Within RPBE-D3//r²SCAN+rVV10, MoCl₅ on an a-Si₃N₄ slab with 4.3 NH₂ and 4.3 NH per nm² (not dissociated, surface concentration 0.86E14 cm-2) (remark: not checked against measurements; one small patch, and a learned potential made the glass; the surface is metastable, as it has a lower form) is found to have an adsorption energy E_ads (negative = exothermic) of -1.57 eV.
Within RPBE-D3//r²SCAN+rVV10, SiMe3(NHSiMe3) adsorbed on amorphous Si2N2O with 1.7 NH2, 3.4 OH and 3.4 NH per nm² (coverage 0.85 per nm², intact) (remark: not checked against measurements; one small patch, and a learned potential made the glass; the surface is metastable, as it has a lower form) is found to have an adsorption energy E_ads (negative = exothermic) of -0.90 eV.
SiH4 adsorbed on bare hexagonal La2O3(0001) (coverage 0.83 per nm², intact) was studied in RPA@PBEsol//r²SCAN+rVV10 (remark: not checked against measurements), where its adsorption energy E_ads (negative = exothermic) equals -0.37 eV.
NH₂ on chlorinated m-HfO₂(1̄11) with 2.3 on-top and 6.9 bridge-bonded Cl per nm² (not dissociated, surface concentration 0.76E14 cm-2) was studied in HSE06-D3//r²SCAN+rVV10 (remark: not checked against measurements), where its adsorption energy E_ads (negative = exothermic) equals -0.78 eV.
Within RPBE-D3//r²SCAN+rVV10, (2,4-dimethylpentadienyl)(ethylcyclopentadienyl)ruthenium adsorbed on bare Cu2O(111) (not dissociated, surface concentration 0.81E14 cm-2) (remark: not checked against measurements; the surface is metastable, as it has a lower form) is found to have an adsorption energy E_ads (negative = exothermic) of -2.06 eV.
Within RPBE, HCl on clean Ni(111) (not dissociated, surface concentration 1.20E14 cm-2) (remark: the same calculation in r2SCAN+rVV10 missed its lab check; at best metastable, as a reacted form is lower in r2SCAN+rVV10) is found to have an adsorption energy E_ads (negative = exothermic) of -0.03 eV.
clean NiSi(010) with adsorbed CF₂, face indexed in Pnma with b the shortest axis (not dissociated, surface concentration 0.89E14 cm-2) was studied in vdW-DF2 (remark: not checked against measurements; the thin slab distorts; the surface is metastable, as it has a lower form; at best metastable, as a reacted form is lower in r2SCAN+rVV10; a bond of the surface opens), where its adsorption energy E_ads (negative = exothermic) equals -2.20 eV.
a single hydrogen atom adsorbed on the clean α-Al₂O₃(11̄02) surface (adsorbate density 0.82 nm^-2) was studied in RPBE-D3//r²SCAN+rVV10 (remark: not checked against measurements), where its adsorption energy E_ads (negative = exothermic) equals -0.81 eV and its E_ads (vs. ½ H₂) equals 1.48 eV.